r²SCAN+SOC gives the (100) surface of MoPt4 [I4/m] (12.4 Å film) (remark: doubtful: it includes the strain energy of another functional's geometry) an E_surf of 2.65 J/m².
r²SCAN predicts that the (10-10) surface of Ni3Al [P63/mmc] (8.7 Å film) (remark: doubtful: it includes the strain energy of another functional's geometry) has an E_surf of 2.13 J/m².
LDA predicts that the (110) surface plane of Cs2AgGaCl6 [Fm-3m] (10.8 Å thick) (remark: doubtful: it includes the strain energy of another functional's geometry) has an E_surf of 0.29 J/m².
GGA-PBEsol gives the (110) surface of MnAuAg [I4mm] (7.1 Å film) an E_surf of 1.24 J/m².
r²SCAN predicts that the (110) surface plane of Hf2NiC [Cmcm] (9.8 Å thick) has an E_surf of 2.70 J/m².
GGA-PBEsol gives the (100) surface of Zn3SSeTe [Imm2] (4.0 Å film) an E_surf of 0.32 J/m².
HSE12s+SOC gives the (010) surface plane of LaCoC [P21/c] (9.4 Å thick) (remark: doubtful: it includes the strain energy of another functional's geometry) an E_surf of 1.09 J/m².
HSE gives the (11-20) surface of BaSrPtGe [R3m] (8.8 Å film) (remark: doubtful: it includes the strain energy of another functional's geometry) an E_surf of 0.59 J/m².
PET-MAD-S 1.6 (machine-learned potential) gives the (010) surface plane of Ga2SeTe2 [Cc] (7.0 Å thick) an E_surf of 0.51 J/m².
MACE-MPA-0 (machine-learned potential) predicts that the (100) surface of PtNiSi [P4/nmm] (12.4 Å film) has an E_surf of 1.65 J/m².
MACE-MPA-0 (machine-learned potential) predicts that the (100) surface plane of PbB2Se4 [I422] (11.1 Å thick) has an E_surf of 0.21 J/m².
PBEsol+SOC gives the (100) surface plane of NpNi2Ge2 [I4/mmm] (4.0 Å thick) (remark: not the ground state) an E_surf of 1.41 J/m².
LDA predicts that the (10-10) surface plane of PdF3 [P321] (10.9 Å thick) (remark: doubtful: it includes the strain energy of another functional's geometry) has an E_surf of 0.42 J/m².
LDA gives the (100) surface plane of ZnTiO3 [P-1] (9.9 Å thick) an E_surf of 0.60 J/m².
GGA-PBEsol gives the (110) surface plane of Co2Pt [I4/mmm] (7.4 Å thick) an E_surf of 2.61 J/m².
r²SCAN gives the (11-20) surface plane of TiNb3CN3 [R3m] (6.2 Å thick) (remark: doubtful: it includes the strain energy of another functional's geometry) an E_surf of 2.67 J/m².
GGA-PBEsol gives the (10-10) surface plane of Zr3Ti3Ge2Si [P-62m] (12.1 Å thick) an E_surf of 2.34 J/m².
LDA predicts that the (11-20) surface plane of Sr2AsCl [R-3m] (4.5 Å thick) has an E_surf of 0.78 J/m².
LDA (VWN) predicts that the (111) surface plane of antifluorite Mg2C (12.5 Å thick) (remark: doubtful: it includes the strain energy of another functional's geometry) has an E_surf of 1.06 J/m².
r²SCAN+SOC gives the (10-10) surface plane of HfPdIn [P-62m] (6.6 Å thick) (remark: doubtful: it includes the strain energy of another functional's geometry) an E_surf of 1.80 J/m².
r²SCAN gives the (11-20) surface plane of Ba4PdCuZn2 [P-6m2] (11.2 Å thick) an E_surf of 0.51 J/m².
r²SCAN+rVV10 predicts that the (100) surface plane of CoSi [Pnma] (10.6 Å thick) has an E_surf of 3.06 J/m².
r²SCAN gives the (110) surface plane of In2Te [C2/m] (12.4 Å thick) (remark: doubtful: it includes the strain energy of another functional's geometry) an E_surf of 0.30 J/m².
r²SCAN+D3(BJ)+SOC gives the (110) surface plane of Pd4AuSn [C2/m] (14.2 Å thick) an E_surf of 1.97 J/m².
HSE gives the (110) surface plane of Pd3Se [Cmcm] (13.6 Å thick) (remark: doubtful: it includes the strain energy of another functional's geometry) an E_surf of 1.06 J/m².
GGA-PBEsol predicts that the (10-10) surface plane of MgYSc2Zn4 [R-3m] (4.1 Å thick) has an E_surf of 1.36 J/m².
r²SCAN predicts that the (100) surface plane of ZrNb2N [P4/nmm] (6.6 Å thick) has an E_surf of 2.49 J/m².
SevenNet-0 (machine-learned potential) predicts that the (110) surface of Cs2LuAgF6 [Fm-3m] (9.7 Å film) has an E_surf of 0.27 J/m².
HSE gives the (001) surface plane of CaRhBi [Pnma] (15.9 Å thick) (remark: doubtful: it includes the strain energy of another functional's geometry) an E_surf of 0.97 J/m².
GGA-PBEsol gives the (010) surface plane of Mg2CdS3 [Fdd2] (12.1 Å thick) an E_surf of 0.54 J/m².
LDA predicts that the (100) surface of RhPd3 [I4/mmm] (7.7 Å film) (remark: doubtful: it includes the strain energy of another functional's geometry) has an E_surf of 2.40 J/m².
HSEsol gives the (110) surface plane of MoAl [Fd-3m] (6.5 Å thick) (remark: doubtful: it includes the strain energy of another functional's geometry) an E_surf of 2.49 J/m².